Simulation summary

[r2SCAN meta-GGA] (2-11) triclinic LiScHf5Zr14O39 surface [P1] (remark: may be polar): surface energy per unit area = 1.50 J/m2
[r2SCAN meta-GGA] (011) triclinic LaBi11AuTa3O28 surface [P1] (remark: may be polar): surface energy per unit area = 0.68 J/m2